Simulation summary

r2SCAN meta-GGA gives CrSi₂ (space group #180) (C40-type, [101̄0] tensile loading, transverse and shear stresses relaxed) a strain energy at 1% tensile strain of 1.5 meV atom⁻¹, a strain energy at 2.5% tensile strain of 8.7 meV atom⁻¹, a strain energy at 5% tensile strain of 31.8 meV atom⁻¹, a strain energy at 7.5% tensile strain of 65.2 meV atom⁻¹, a strain energy at 10% tensile strain of 105.8 meV atom⁻¹ and a strain energy at 12.5% tensile strain of 150.7 meV atom⁻¹. r2SCAN meta-GGA gives BeSe (space group #216) (stretched along [110], otherwise unconstrained) a strain energy at 15% tensile strain of 123.2 meV atom⁻¹, a strain energy at 17.5% tensile strain of 158.2 meV atom⁻¹, a strain energy at 20% tensile strain of 194.7 meV atom⁻¹, a strain energy at 22.5% tensile strain of 232.0 meV atom⁻¹, a strain energy at 25% tensile strain of 269.5 meV atom⁻¹ and a strain energy at 27.5% tensile strain of 306.6 meV atom⁻¹. DFT (PBEsol) predicts that Co (space group #194) (pure shear stress on the (112̄2) plane in the [112̄3̄] direction) has an energy increase ΔE relative to the unsheared crystal at 1.4% shear strain of 0.9 meV atom⁻¹, an energy increase ΔE relative to the unsheared crystal at 3.5% shear strain of 5.5 meV atom⁻¹, an energy increase ΔE relative to the unsheared crystal at 7% shear strain of 21.3 meV atom⁻¹, an energy increase ΔE relative to the unsheared crystal at 8.8% shear strain of 32.3 meV atom⁻¹, an energy increase ΔE relative to the unsheared crystal at 10.5% shear strain of 44.6 meV atom⁻¹ and an energy increase ΔE relative to the unsheared crystal at 11.2% shear strain of 50.0 meV atom⁻¹. r2SCAN meta-GGA predicts that NbAl₃ (space group #139) (tI8 D0₂₂, stretched along [001] under uniaxial stress) (remark: past the first instability in r2SCAN) has a strain energy at 17.5% tensile strain of 311.1 meV atom⁻¹, a strain energy at 20% tensile strain of 385.8 meV atom⁻¹, a strain energy at 22.5% tensile strain of 462.7 meV atom⁻¹, a strain energy at 25% tensile strain of 540.5 meV atom⁻¹, a strain energy at 27.5% tensile strain of 618.1 meV atom⁻¹ and a strain energy at 30% tensile strain of 694.4 meV atom⁻¹. r2SCAN meta-GGA gives Pd₂Si (space group #189) (Fe₂P structure, under uniaxial tensile stress along [0001]) (remark: past the first instability in r2SCAN) a strain energy at 42.5% tensile strain of 506.7 meV atom⁻¹, a strain energy at 45% tensile strain of 550.8 meV atom⁻¹, a strain energy at 47.5% tensile strain of 594.3 meV atom⁻¹ and a strain energy at 50% tensile strain of 637.0 meV atom⁻¹. r2SCAN meta-GGA predicts that TaSi2 (space group P6222) (C40 structure, in tension along [0001], other stresses relaxed) (remark: past the first instability in r2SCAN) has a strain energy at 17.5% tensile strain of 362.6 meV atom⁻¹, a strain energy at 20% tensile strain of 443.1 meV atom⁻¹, a strain energy at 22.5% tensile strain of 523.2 meV atom⁻¹ and a strain energy at 25% tensile strain of 601.1 meV atom⁻¹. r2SCAN meta-GGA gives PdSi (space group Pnma) (MnP-type structure, axes b < a < c, in shear on (101) along [010], other stresses relaxed) an energy increase ΔE relative to the unsheared crystal at 1.4% shear strain of 0.8 meV atom⁻¹, an energy increase ΔE relative to the unsheared crystal at 3.5% shear strain of 4.7 meV atom⁻¹, an energy increase ΔE relative to the unsheared crystal at 7% shear strain of 18.6 meV atom⁻¹, an energy increase ΔE relative to the unsheared crystal at 10.5% shear strain of 40.9 meV atom⁻¹, an energy increase ΔE relative to the unsheared crystal at 12.2% shear strain of 55.3 meV atom⁻¹ and an energy increase ΔE relative to the unsheared crystal at 14% shear strain of 71.5 meV atom⁻¹. r2SCAN meta-GGA predicts that Mo₂C (space group #60) (ζ-Fe₂N type, a < c < b, (010)[100] shear, other stresses relaxed) (remark: past the first instability in r2SCAN) has an energy increase ΔE relative to the unsheared crystal at 17.5% shear strain of 190.4 meV atom⁻¹, an energy increase ΔE relative to the unsheared crystal at 21% shear strain of 255.3 meV atom⁻¹, an energy increase ΔE relative to the unsheared crystal at 24.5% shear strain of 325.0 meV atom⁻¹ and an energy increase ΔE relative to the unsheared crystal at 28% shear strain of 398.9 meV atom⁻¹.